{"formula": "rutile HfO2", "sg": "P42/mnm", "case": "interstitial O", "xc": "DD-RSH-CAM", "transition level above valence band (0/-2) [eV]": 3.21, "transition level below conduction band (0/-2) [eV]": 3.65}
{"formula": "Bi10O12(SeO4)3", "sg": "C2", "case": "zirconium incorporated on the bismuth sublattice, site 4c at 0.08 0.5 0.59, in equilibrium with the phases into which the crystal would decompose", "xc": "r2SCAN with HSE06 band edges", "formation energy with Fermi level in mid gap [eV]": 1.19}
{"formula": "ScAlCO", "sg": "P6_3mc", "case": "carbon antisite on the oxygen site", "xc": "r2SCAN with HSE06 band edges", "remark": "further charges may be stable", "zero phonon line (electron capture at charge -1) [eV]": 1.24, "relaxation energy (electron capture at charge -1) [eV]": 0.41, "mean phonon energy (electron capture at charge -1) [meV]": 64, "lower bound on the Huang Rhys factor (electron capture at charge -1)": 6.4, "classical barrier to nonradiative capture (electron capture at charge -1) [eV]": 0.41, "emission peak if radiative (electron capture at charge -1) [eV]": 0.83}
{"formula": "Mg0.625Cu0.375WO4", "sg": "P2/c", "case": "configurationally random alloy", "xc": "DFT-r2SCAN", "mixing energy [meV/atom]": 8.0, "interaction parameter [eV per shared site]": 0.204, "density [g/cm³]": 7.27, "volume above Vegard's law [%]": -0.8}
{"formula": "A-type lanthanum sesquioxide", "case": "pair made of hafnium incorporated on the lanthanum sublattice and silicon incorporated on the lanthanum sublattice", "xc": "DFT-HSE06", "remark": "the host may rearrange around Hf_La–Si_La(+5)", "binding energy (positive if they attract) (Hf_La(+1) + Si_La(+1) + 3 h⁺ → Hf_La–Si_La(+5)) [eV]": 0.76}
{"formula": "thortveitite (Sc2Si2O7)", "sg": "C2/m", "case": "interstitial Si", "xc": "r2SCAN with HSE06 band edges", "remark": "further charges may be stable", "unpaired electrons (charge +4)": 0.00, "unpaired electrons (charge +2)": 0.00, "unpaired electrons (charge +1)": 1, "unpaired electrons (charge 0)": 0.00}
{"formula": "La6P2Te3S(001) surface", "sg": "C2/m", "case": "outermost layer La, subsurface Te, La, P, La, Te, La and P", "xc": "r2SCAN+rVV10", "work function [eV]": 3.11}
{"formula": "stannous monofluorophosphate", "sg": "P2_1/c", "case": "hydrogen interstitial", "xc": "DD-RSH-CAM", "transition level above valence band (+1/-1) [eV]": 3.13, "transition level below conduction band (+1/-1) [eV]": 2.76}
{"formula": "SrCa5S6", "sg": "C2/m", "case": "strontium vacancy, in the growth that favours it most", "xc": "r2SCAN with HSE06 band edges", "formation energy with Fermi level at valence band top (charge -2) [eV]": 4.46}
{"formula": "NaNbS2(10-10) surface", "sg": "P6_3/mmc", "case": "outermost layer S, subsurface NaNb, from the bulk band edges", "xc": "DFT-r2SCAN", "electron affinity [eV]": 3.58}
{"formula": "Cu2HgGeSeS3", "sg": "Cm", "case": "La on Hg's site", "xc": "DD-RSH-CAM", "transition level above valence band (+1/0) [eV]": 1.26, "transition level below conduction band (+1/0) [eV]": 0.00}
{"formula": "Sr3Te2S", "sg": "I4/mmm", "case": "iodine incorporated on the tellurium sublattice", "xc": "r2SCAN+rVV10 with HSE06 band edges", "remark": "further charges may be stable", "transition level above valence band (+1/0) [eV]": 2.48, "transition level below conduction band (+1/0) [eV]": 0.03}
{"formula": "copper metagermanate(02-21) surface", "sg": "R-3", "case": "outermost layer Cu, subsurface O (out of CuO2), O (out of GeO2), O (out of GeO), Ge (out of GeO), GeO (out of GeO2), O, CuO (out of CuO2), Cu, O, O and GeO", "xc": "DFT-r2SCAN", "moment within spheres of topmost atoms (Cu) [μB]": 0.52}
{"formula": "Ag2CdGeTe4(112) surface", "sg": "I-4", "case": "outermost layer Te, subsurface Ag2CdGe, from the bulk band edges", "xc": "DFT-HSE06", "ionization potential [eV]": 6.13}
{"formula": "Ga4SnS7", "sg": "Pc", "case": "tin vacancy, in the growth that favours it most", "xc": "r2SCAN with HSE06 band edges", "remark": "further charges may be stable", "formation energy with Fermi level at valence band top (charge +2) [eV]": 1.12, "formation energy with Fermi level at valence band top (charge 0) [eV]": 2.25, "formation energy with Fermi level at valence band top (charge -1) [eV]": 2.69, "formation energy with Fermi level at valence band top (charge -2) [eV]": 3.94}
{"formula": "Ba4HfO6(11-20) surface", "sg": "R-3c", "case": "outermost layer 2 Ba, subsurface 2 O, from the bulk band edges", "xc": "DFT-r2SCAN", "electron affinity [eV]": 0.02}